Compound  Symmetry  Method  Result
ordered Sr3As0.5P0.5Sb  No. 25  r2SCAN  mean P–neighbor distance (7 nearest neighbors) 3.133 angstrom
ordered CaZn0.5Cd0.5As0.75P0.25  No. 6  HSE06  mean P–neighbor distance (7 nearest neighbors) 2.821 angstrom; mean As–neighbor distance (7 nearest neighbors) 2.869 angstrom
MgNi5AsP  C2/c  r2SCAN  mean P–neighbor distance (7 nearest neighbors) 2.248 angstrom; mean As–neighbor distance (7 nearest neighbors) 2.332 angstrom